Computed values

With DFT (r2SCAN), we obtain for FeHf₅Mn₄ (P4/mmm) (remark: metallic, and in good metals electrons carry most of the heat) a bulk/shear modulus ratio of 1.59, a speed of longitudinal sound waves of 3.88 km/s, a transverse speed of sound of 2.27 km/s, a Debye velocity of 2.51 km/s, a Debye temperature TD of 292 K and a glass limit of κ_lat of 0.71 W/m·K.
Calculations on La₂MgSi₂ (P4/mbm) with DFT (r2SCAN) (remark: metallic, and in good metals electrons carry most of the heat) yield a bulk/shear modulus ratio of 1.43, a speed of longitudinal sound waves of 5.19 km/s, a transverse speed of sound of 3.12 km/s, a Debye velocity of 3.45 km/s, a Debye temperature TD of 349 K and a glass limit of κ_lat of 0.73 W/m·K.
With DFT (r2SCAN), we obtain for EuNaS₂ (R3̄m) a bulk/shear modulus ratio of 1.59, a speed of longitudinal sound waves of 4.29 km/s, a transverse speed of sound of 2.51 km/s, a Debye velocity of 2.78 km/s, a Debye temperature TD of 288 K and a glass limit of κ_lat of 0.63 W/m·K.
With DFT (r2SCAN), we obtain for Ag₃AuSSe (I2₁3) a bulk/shear modulus ratio of 4.59, a speed of longitudinal sound waves of 2.99 km/s, a transverse speed of sound of 1.23 km/s, a Debye velocity of 1.39 km/s, a Debye temperature TD of 152 K and a glass limit of κ_lat of 0.41 W/m·K.
Calculations on Li2Ba3V2O7Cl4 (C2/m) with DFT (r2SCAN) yield a bulk/shear modulus ratio of 2.22, a speed of longitudinal sound waves of 4.56 km/s, a transverse speed of sound of 2.42 km/s, a Debye velocity of 2.71 km/s, a Debye temperature TD of 304 K and a glass limit of κ_lat of 0.74 W/m·K.
With r2SCAN+rVV10, we obtain for Ag₅AsSe₄ (P1) a bulk/shear modulus ratio of 3.26, a speed of longitudinal sound waves of 2.62 km/s, a transverse speed of sound of 1.22 km/s, a Debye velocity of 1.38 km/s, a Debye temperature TD of 146 K and a glass limit of κ_lat of 0.36 W/m·K.
Calculations on Au₂Cu₃Zn₂ (C2/m) with DFT (r2SCAN) (remark: metallic, and in good metals electrons carry most of the heat) yield a bulk/shear modulus ratio of 4.25, a speed of longitudinal sound waves of 3.86 km/s, a transverse speed of sound of 1.63 km/s, a Debye velocity of 1.85 km/s, a Debye temperature TD of 228 K and a glass limit of κ_lat of 0.68 W/m·K.
With DFT (r2SCAN), we obtain for P₄PdSi₃ (I4̄2m) a bulk/shear modulus ratio of 1.92, a speed of longitudinal sound waves of 7.22 km/s, a transverse speed of sound of 4.01 km/s, a Debye velocity of 4.46 km/s, a Debye temperature TD of 505 K and a glass limit of κ_lat of 1.2 W/m·K.
Calculations on FeIrAl2 (I4/mmm) with DFT (r2SCAN) (remark: metallic, and in good metals electrons carry most of the heat) yield a bulk/shear modulus ratio of 1.65, a speed of longitudinal sound waves of 6.07 km/s, a transverse speed of sound of 3.51 km/s, a Debye velocity of 3.90 km/s, a Debye temperature TD of 496 K and a glass limit of κ_lat of 1.3 W/m·K.
With DFT (r2SCAN), we obtain for BCo₆Hf₂ (Fm3̄m) (remark: metallic, and in good metals electrons carry most of the heat) a bulk/shear modulus ratio of 2.23, a speed of longitudinal sound waves of 5.57 km/s, a transverse speed of sound of 2.95 km/s, a Debye velocity of 3.30 km/s, a Debye temperature TD of 433 K and a glass limit of κ_lat of 1.2 W/m·K.
Calculations on B₂Bi₂CaO₇ (Pnma) with r2SCAN+rVV10 yield a bulk/shear modulus ratio of 1.82, a speed of longitudinal sound waves of 4.03 km/s, a transverse speed of sound of 2.27 km/s, a Debye velocity of 2.53 km/s, a Debye temperature TD of 324 K and a glass limit of κ_lat of 0.88 W/m·K.
With DFT (r2SCAN), we obtain for AlPPd₆Sr₂ (R3̄m) (remark: metallic, and in good metals electrons carry most of the heat) a bulk/shear modulus ratio of 3.84, a speed of longitudinal sound waves of 4.22 km/s, a transverse speed of sound of 1.86 km/s, a Debye velocity of 2.10 km/s, a Debye temperature TD of 229 K and a glass limit of κ_lat of 0.59 W/m·K.
Calculations on B₃Ba₅ClO₉ (C222₁) with DFT (r2SCAN) yield a bulk/shear modulus ratio of 2.85, a speed of longitudinal sound waves of 4.54 km/s, a transverse speed of sound of 2.22 km/s, a Debye velocity of 2.49 km/s, a Debye temperature TD of 287 K and a glass limit of κ_lat of 0.75 W/m·K.
With DFT (r2SCAN), we obtain for AlGa₂Y₅ (I4/mcm) (remark: metallic, and in good metals electrons carry most of the heat) a bulk/shear modulus ratio of 1.58, a speed of longitudinal sound waves of 4.84 km/s, a transverse speed of sound of 2.83 km/s, a Debye velocity of 3.14 km/s, a Debye temperature TD of 314 K and a glass limit of κ_lat of 0.66 W/m·K.
With r2SCAN+rVV10, we obtain for CeP₂Sr (R3̄m) a bulk/shear modulus ratio of 1.67, a speed of longitudinal sound waves of 5.18 km/s, a transverse speed of sound of 2.99 km/s, a Debye velocity of 3.32 km/s, a Debye temperature TD of 331 K and a glass limit of κ_lat of 0.70 W/m·K.
With DFT (r2SCAN), we obtain for SrCa2Ga2Al2 (R-3m) (remark: metallic, and in good metals electrons carry most of the heat) a bulk/shear modulus ratio of 1.23, a speed of longitudinal sound waves of 4.49 km/s, a transverse speed of sound of 2.81 km/s, a Debye velocity of 3.09 km/s, a Debye temperature TD of 311 K and a glass limit of κ_lat of 0.64 W/m·K.